crystal; space group; theory; remark; mixing enthalpy with respect to Cmc21 SrSnZnSb2 and Cmc21 SrSnCdSb2 [meV/atom]
monoclinic CdZnSn2Sr2Sb4; Cm; HSE06 hybrid DFT; doubtful: it includes the strain energy of another functional's geometry; 3.482